DFT results

compound & system & theory & remark & work function of the uncoated surface [eV] \\
\hline
pristine (111) facet of Cu & ordered monolayer of the thiol C11H22S (R-SH → RS* + ½ H2, R = undec-10-enyl), 4.55 molecules per nm², 1 per cell & r2SCAN+rVV10 on rev-vdW-DF2 geometries & not checked against measurements & 4.94 \\
pristine (0001) facet of Ru & ordered monolayer of the thiol C12H23F3S (R-SH → RS* + ½ H2, R = 12,12,12-trifluorododecyl), 3.17 molecules per nm², 1 per cell & optB88-vdW on rev-vdW-DF2 geometries & not checked against measurements; noisy by about 0.05 eV & 5.32 \\
pristine (110) facet of Mo & ordered monolayer of the phosphonic acid C10H6F17O3P (R-PO(OH)2 → RPO3H* + ½ H2, R = 1H,1H,2H,2H-perfluorodecyl), 2.38 molecules per nm², 1 per cell & optB88-vdW on rev-vdW-DF2 geometries & not checked against measurements; noisy by about 0.05 eV & 4.85 \\
pristine (111) facet of Ir & ordered monolayer of the thiol C4H10S (R-SH → RS* + ½ H2, R = butyl), 3.93 molecules per nm², 1 per cell & BEEF-vdW on rev-vdW-DF2 geometries & not checked against measurements & 5.72 \\
pristine (110) facet of W & ordered monolayer of the thiol C11H24S (R-SH → RS* + ½ H2, R = undecyl), 4.72 molecules per nm², 1 per cell & optB88-vdW on rev-vdW-DF2 geometries & not checked against measurements; noisy by about 0.05 eV & 5.07 \\
bare TiN(100) & ordered monolayer of the thiol C2H6S (R-SH → RS* + ½ H2, R = ethyl), 4.48 molecules per nm², 2 per cell & optB88-vdW on rev-vdW-DF2 geometries & not checked against measurements; noisy by about 0.05 eV & 3.19 \\
bare Au(111) & ordered monolayer of the phosphonic acid C12H27O3P (R-PO(OH)2 → RPO3* + H2, R = dodecyl), 3.92 molecules per nm², 2 per cell & optB88-vdW on rev-vdW-DF2 geometries & not checked against measurements; noisy by about 0.05 eV; without the herringbone reconstruction & 5.51 \\
bare Co(0001) & ordered monolayer of the sulfonic acid C18H38O3S (R-SO3H → RSO3* + ½ H2, R = octadecyl), 3.17 molecules per nm², 1 per cell & optB88-vdW on rev-vdW-DF2 geometries & not checked against measurements; noisy by about 0.05 eV & 5.24 \\
pristine (111) facet of Ag & ordered monolayer of the thiol C4H10S (R-SH → RS* + ½ H2, R = butyl), 4.63 molecules per nm², 1 per cell & rev-vdW-DF2 & not checked against measurements & 4.77 \\